DFT results

* Pca2_1 ZrO2 (001) slab in vacuum (2 cation layers), c as polar axis, F⁻ addition and O → F exchange on the (+) and (−) surfaces respectively, 1 each per 27 Å² cell, surface polarity as cut: r2SCAN+rVV10 (remark: not checked against measurements; the film left that phase as it relaxed, and what it became depends on the search) (d_1,2 − d_bulk)/d_bulk for cation planes numbered from the +P face -10.6 %
* Pca2_1 Hf0.5Zr0.5O2 (101) slab in vacuum (8 cation layers), P along c, Hf and Zr ordered on alternate planes, adsorption of 1 × (Cl⁻ on the positive side, H⁺ on the negative side) per 37 Å²: r2SCAN+rVV10 (remark: not checked against measurements) (d_1,2 − d_bulk)/d_bulk for cation planes numbered from the +P face -10.2 %, (d_2,3 − d_bulk)/d_bulk for cation planes numbered from the +P face 3.7 %, (d_3,4 − d_bulk)/d_bulk for cation planes numbered from the +P face -3.3 %, (d_4,5 − d_bulk)/d_bulk for cation planes numbered from the +P face 2.4 %, (d_5,6 − d_bulk)/d_bulk for cation planes numbered from the +P face -2.3 %, (d_6,7 − d_bulk)/d_bulk for cation planes numbered from the +P face 5.0 %
* a free-standing (011) film of 8 cation layers cut from polar orthorhombic (Pca21) HfO2, polar axis c, 1×2 cell, with 1 × (OH⁻ added on the positive face and H⁺ added on the negative face) per 74 Å² cell: r2SCAN+rVV10 (remark: not checked against measurements) (d_1,2 − d_bulk)/d_bulk for cation planes numbered from the +P face -23.9 %, (d_2,3 − d_bulk)/d_bulk for cation planes numbered from the +P face 12.9 %, (d_3,4 − d_bulk)/d_bulk for cation planes numbered from the +P face -4.4 %, (d_4,5 − d_bulk)/d_bulk for cation planes numbered from the +P face 4.3 %, (d_5,6 − d_bulk)/d_bulk for cation planes numbered from the +P face -4.0 %, (d_6,7 − d_bulk)/d_bulk for cation planes numbered from the +P face 7.5 %